Simulation summary

harmonic transition-state theory on optB88-vdW//rev-vdW-DF2 predicts that the reaction MoCp2Cl2* → MoCp2Cl* + Cl* on Mo(110) precovered with 5.7 CH3 per nm² (in-plane cell area 1.75 nm²) (remark: the same calculation in rev-vdW-DF2 missed its lab check on clean surfaces' barriers; an adsorbed state may be short-lived; may be too fast, as any rise to the separated fragments isn't counted) has a lg(k_fwd/s⁻¹) at 200 °C of 7.4, a lg(k_fwd/s⁻¹) at 300 °C of 8.3 and a lg(k_fwd/s⁻¹) at 400 °C of 9.0.
harmonic transition-state theory on r2SCAN+rVV10//rev-vdW-DF2 predicts that Zn(C2H5)2* → Zn(C2H5)* + C2H5* on iridium(111) with a preadsorbed acac layer of 3.1 acac per nm² (1.61 nm² cell, acac: acetylacetonate) (remark: the same calculation in rev-vdW-DF2 missed its lab check on clean surfaces' barriers; it may split as it lands; the layer has a lower arrangement that the search missed; the layer rearranges into a higher form than its reference, and a lower one may exist; the search may have missed a lower arrangement of the layer; getting through the layer probably has a higher barrier; may be too fast, as any rise to the separated fragments isn't counted) has a lg(k_fwd/s⁻¹) at 200 °C of 9.4, a lg(k_fwd/s⁻¹) at 300 °C of 9.6 and a lg(k_fwd/s⁻¹) at 400 °C of 9.7.
harmonic transition-state theory on rev-vdW-DF2 gives the elementary step CO2* → CO* + O* on CO-precovered Rh(211) (9.4 CO/nm²) (in-plane cell area 1.07 nm²) (remark: this method missed its lab check on clean surfaces' barriers) a lg(k_fwd/s⁻¹) at 200 °C of -2.4, a lg(k_fwd/s⁻¹) at 300 °C of -0.1, a lg(k_fwd/s⁻¹) at 400 °C of 1.5, a log10 of the reverse reaction rate per site in s⁻¹ at unit coverages and 300 °C of 4.5 and a log10 of the probability of reaction per impinging gas molecule at 300 °C, provided the layer does not block it of -12.9.